[DD-r2SCAN] HfZrO4 (Pc), Ga on Hf's site, net spin 0 μB at charge -1 and 1 μB at charge -2 (remark: one charge is never the lowest (negative U); the host also self-traps holes; such values missed their lab check): emission FWHM at 0 K for hole capture in charge state -2 = 0.52 eV
[RPBE] potassium adatom on copper (100) (remark: the same calculation in r2SCAN+rVV10 missed its lab check on metal adatoms): adsorption energy relative to the free atom (negative = bound) = -1.738 eV
[DD-PBE0] a-InGaZnO (In:Ga:Zn = 10:1:1) with one O atom replaced by Cl, O site, pre-defect nearest-neighbor distances 2.08 Å (In), 2.09 Å (Zn), 2.11 Å (In), 2.52 Å (In) (remark: a learned potential made the glass; not checked against measurements; one site in one model; may include the glass's own relaxation; includes a lasting rearrangement of the glass): (+1/-1) defect level below the bottom of the conduction band = -1.22 eV
[ωB97M-V/C-PCM//B3LYP-D4] Ge-H cleavage in GeH(GeH3)2-H by F⁻ (Ge cluster model, aqueous), 1 further explicit water, etchant at 1 mol/L, direct path with no adduct (remark: this method missed its lab check; with so few waters the separated reactants lie too high, so the etchant seems too reactive; ωB97M-V's barriers for Ge and SiGe are far above those from measured etch rates): Gibbs free energy barrier at 25 °C (largest rise from the reactants or any preceding minimum) = 162.4 kJ mol⁻¹, log₁₀(k_TST/s⁻¹) per bond (25 °C, [etchant] = 1 M) = -15.7
[PBEsol] Zn and Nb co-doped wurtzite GaN (8.33% and 4.17% of cation sites, respectively), zero stress, one Ga42Zn4Nb2N48 SQS supercell, coherent switching path through the planar layered-hexagonal structure (remark: the same calculation in r2SCAN+rVV10 missed its lab check; real films switch at far lower fields): E_c,int from the path's maximum slope, forward direction = 31.7 MV/cm, intrinsic switching field from the maximum slope of the energy path, backward = 32.6 MV/cm
[PBE0-D3(BJ)] gas-phase reaction MoF6 → MoF5 + F: reaction enthalpy at 298 K = 352.1 kJ mol⁻¹, entropy change of the reaction at 298 K and 1 bar = 172 J/(mol K)
[DD-RSH-CAM] zincblende cadmium sulphide, W_{Cd} center: emission FWHM at 300 K for hole capture in charge state +1 = 0.44 eV
[scalar-relativistic MP2] an isolated pair of neutral P and Sc atoms, lowest electronic state found, relative to the separate atoms (remark: not checked against measurements): two-body interaction energy at 2 Å separation = -2.534 eV